## MgZnSe2 in R-3m, -2% uniaxial strain along [0001]
PET-OMat-S (machine-learned potential) results
frequency of the lowest Γ-point optical mode (negative values denote imaginary frequencies): 41.86 1/cm

## antiperovskite Sc3BPb
GGA-PBE results
lattice parameter along the a axis: 4.686 Å
calculated density: 5.694 g/cm3
average nearest-neighbour interatomic distance: 2.537 Å
measured: a = 4.622 Å (antiperovskite)

## Ba1 Mg2 S3 in Cmcm, orthorhombic
GGA-PBEsol results
atomic volume: 25 Å3/atom

## Al4 As2 In1 P3 in R3m, rhombohedral, +2.4% biaxial strain parallel to (0001), zero out-of-plane strain
PET-OMat-S (machine-learned potential) results
strain energy: 13.68 meV/atom
average in-plane stress (tensile positive): 3.773 GPa